Calculated properties

| Formula | Symmetry | Method | Bulk modulus [GPa] |
|---|---|---|---|
| Co2PdNi2 | C2/m, #12 | SevenNet-0 (machine-learned potential) | 206 |
| CsRbLiBi | P21/m, #11 | DFT (PBEsol) | 12 |